DFT results

compound & symmetry & method & result \\
\hline
NaLaSn2Se4 & P2/m, no. 10 & r2SCAN+rVV10 & electron density of states mass 0.95 m_e; effective density of conduction states at 300 K 2.3e+19 per cm³; distance to the next conduction band 0.40 eV; hole mass 0.58 m_e; hole density of states mass 0.57 m_e; effective density of valence states at 300 K 1.1e+19 per cm³ \\
NiCr2PaO8 & I-4m2, no. 119 & r2SCAN+U & electron density of states mass 4.0 m_e; effective density of conduction states at 300 K 2e+20 per cm³; distance to the next conduction band of its spin 0.63 eV; distance to the conduction bottom of the other spin 0.96 eV; hole mass 1.7 m_e; hole density of states mass 2.3 m_e \\
Ba2ScGaO5 & Imma, no. 74 & DFT-r2SCAN & electron density of states mass 0.62 m_e; effective density of conduction states at 300 K 1.2e+19 per cm³; distance to the next conduction band 0.76 eV; hole mass 1.2 m_e; hole density of states mass 2.9 m_e; effective density of valence states at 300 K 1.2e+20 per cm³ \\
Cs2H6TeO6Cl2 & P21/c & DFT-r2SCAN & electron density of states mass 0.87 m_e; effective density of conduction states at 300 K 2e+19 per cm³; distance to the next conduction band 0.33 eV; hole mass 14 m_e; hole density of states mass 14 m_e; effective density of valence states at 300 K 1.3e+21 per cm³ \\
α-Li3V2(PO4)3 & - & r2SCAN+U & electron density of states mass 13 m_e; effective density of conduction states at 300 K 1.2e+21 per cm³; distance to the next conduction band of its spin 0.00 eV; distance to the conduction bottom of the other spin 1.28 eV; hole mass 18 m_e; hole density of states mass 8.2 m_e \\
Ca2AcCuS4 & Cmcm & DFT-r2SCAN & electron density of states mass 0.53 m_e; effective density of conduction states at 300 K 9.6e+18 per cm³; distance to the next conduction band 0.30 eV; hole mass 1.3 m_e; hole density of states mass 1.8 m_e; effective density of valence states at 300 K 6.2e+19 per cm³ \\
SrTcN3 & C2/c, no. 15 & DFT-r2SCAN & electron density of states mass 6.5 m_e; effective density of conduction states at 300 K 4.2e+20 per cm³; distance to the next conduction band 0.01 eV; hole mass 4.2 m_e; hole density of states mass 4.8 m_e; effective density of valence states at 300 K 2.7e+20 per cm³ \\
Cs3SrSn2Br9 & P-3m1, no. 164 & r2SCAN+rVV10 & electron density of states mass 0.43 m_e; effective density of conduction states at 300 K 7.2e+18 per cm³; distance to the next conduction band 0.16 eV; hole mass 0.45 m_e; hole density of states mass 0.42 m_e; effective density of valence states at 300 K 6.9e+18 per cm³ \\
MnIn2I8 & C2/m, no. 12 & r2SCAN+U+rVV10 & electron density of states mass 1.1 m_e; effective density of conduction states at 300 K 2.8e+19 per cm³; distance to the next conduction band of its spin 0.43 eV; hole mass 1.8 m_e; hole density of states mass 4.1 m_e; effective density of valence states at 300 K 2.1e+20 per cm³ \\
Y2O2Se & P-3m1 & DFT-r2SCAN & electron density of states mass 1.0 m_e; effective density of conduction states at 300 K 2.7e+19 per cm³; distance to the next conduction band 2.07 eV; hole mass 0.79 m_e; hole density of states mass 2.1 m_e; effective density of valence states at 300 K 7.7e+19 per cm³ \\
CsRb3Ag2Bi2 & Pm, no. 6 & r2SCAN+rVV10 & electron density of states mass 0.22 m_e; effective density of conduction states at 300 K 2.6e+18 per cm³; distance to the next conduction band 0.31 eV; hole mass 3.2 m_e; hole density of states mass 7.6 m_e; effective density of valence states at 300 K 5.3e+20 per cm³ \\
RaMnH9 & P63/mmc & DFT-r2SCAN & electron density of states mass 1.5 m_e; effective density of conduction states at 300 K 4.6e+19 per cm³; distance to the next conduction band 0.97 eV; hole mass 8.5 m_e; hole density of states mass 21 m_e; effective density of valence states at 300 K 2.4e+21 per cm³ \\
BaCrIO6 & P312, no. 149 & DFT-r2SCAN & electron density of states mass 1.0 m_e; effective density of conduction states at 300 K 2.7e+19 per cm³; distance to the next conduction band of its spin 0.61 eV; hole mass 15 m_e; hole density of states mass 15 m_e; effective density of valence states at 300 K 1.5e+21 per cm³ \\
C10H11ClCuN4O & P-1, no. 2 & r2SCAN+rVV10 & electron density of states mass 17 m_e; effective density of conduction states at 300 K 1.7e+21 per cm³; distance to the next conduction band of its spin 1.59 eV; hole density of states mass 17 m_e; effective density of valence states at 300 K 1.8e+21 per cm³; distance to the next valence band of its spin 0.14 eV \\
K3UV2Se6 & C2/m, no. 12 & r2SCAN+rVV10 & electron density of states mass 8.9 m_e; effective density of conduction states at 300 K 6.7e+20 per cm³; distance to the next conduction band of its spin 0.00 eV; distance to the conduction bottom of the other spin 0.75 eV; hole mass 4.5 m_e; hole density of states mass 5.5 m_e \\
Cs4As3 & Cmcm, no. 63 & r2SCAN+rVV10 & electron density of states mass 4.2 m_e; effective density of conduction states at 300 K 2.2e+20 per cm³; distance to the next conduction band of its spin 0.00 eV; hole mass 3.8 m_e; hole density of states mass 5.1 m_e; effective density of valence states at 300 K 2.9e+20 per cm³ \\
C26H42N4 & P-1, no. 2 & r2SCAN+rVV10 & electron density of states mass 5.6 m_e; effective density of conduction states at 300 K 3.3e+20 per cm³; distance to the next conduction band 0.22 eV; hole mass 17 m_e; hole density of states mass 7.6 m_e; effective density of valence states at 300 K 5.3e+20 per cm³ \\
BaSr2PbF8 & I4/mmm, no. 139 & DFT-r2SCAN & electron density of states mass 4.9 m_e; effective density of conduction states at 300 K 2.8e+20 per cm³; distance to the next conduction band 0.76 eV; hole mass 4.2 m_e; hole density of states mass 6.8 m_e; effective density of valence states at 300 K 4.4e+20 per cm³ \\
Ni4Mo4O17(O2) & P1, no. 1 & r2SCAN+U & electron density of states mass 20 m_e; effective density of conduction states at 300 K 2.3e+21 per cm³; distance to the next conduction band of its spin 0.07 eV; hole mass 41 m_e; hole density of states mass 13 m_e; effective density of valence states at 300 K 1.2e+21 per cm³ \\
RbYP4O12 & P2_1/c, no. 14 & DFT-r2SCAN & electron density of states mass 0.55 m_e; effective density of conduction states at 300 K 1e+19 per cm³; distance to the next conduction band 0.54 eV; hole mass 36 m_e; hole density of states mass 19 m_e; effective density of valence states at 300 K 2.1e+21 per cm³ \\
CsPaIrO6 & Imma, no. 74 & DFT-r2SCAN & electron density of states mass 1.4 m_e; effective density of conduction states at 300 K 4.2e+19 per cm³; distance to the next conduction band of its spin 0.38 eV; hole mass 2.1 m_e; hole density of states mass 5.0 m_e; effective density of valence states at 300 K 2.8e+20 per cm³ \\
K2Zn2O3 & P2_1/c, no. 14 & DFT-r2SCAN & electron density of states mass 0.29 m_e; effective density of conduction states at 300 K 3.9e+18 per cm³; distance to the next conduction band 3.80 eV; hole mass 1.3 m_e; hole density of states mass 1.8 m_e; effective density of valence states at 300 K 5.9e+19 per cm³ \\
MgInNpCl6 & P-31c, no. 163 & r2SCAN+rVV10 & electron density of states mass 24 m_e; effective density of conduction states at 300 K 3e+21 per cm³; distance to the next conduction band of its spin 0.00 eV; distance to the conduction bottom of the other spin 0.83 eV; hole mass 28 m_e; hole density of states mass 15 m_e \\
KZrF5 & P-1, no. 2 & DFT-r2SCAN & electron density of states mass 12 m_e; effective density of conduction states at 300 K 1.1e+21 per cm³; distance to the next conduction band 0.02 eV; hole mass 44 m_e; hole density of states mass 20 m_e; effective density of valence states at 300 K 2.2e+21 per cm³ \\